Simulation summary

Formula & Case & Theory & Result \\
\hline
surface step Pt(CH$_{2}$CHCH$_{2}$)$_{2}$* + O* → Pt(CH$_{2}$CHCH$_{2}$)(CH$_{2}$CHCH)* + OH* on the (111) face of platinum & - & RPBE//rev-vdW-DF2 & activation barrier with respect to the separately adsorbed reactants 1.22 eV \\
Q³ α-cristobalite SiO$_{2}$(101) surface (4.9 SiOH nm⁻²) & band of the Si-O stretch of OH bonded to Si (mixed with the bend of OH bonded to Si; motion of the slab's own bonds; 5 modes per cell) at the reacting site before the step O-SiMe3* + Sn(NMe2)4 → O-Sn(NMe2)3* + SiMe3(NMe2) (earlier: SiMe3(NMe2) binds at O-H and loses NMe2 as HNMe2), simulation cell of 1.6 nm² & r2SCAN+rVV10 & mean bond distance of the stretching bonds 1.630 Å; Cartesian force constant of the bonded pair projected onto the bond axis 26.3 eV/Å²; participation of the named motion in the band 54 % \\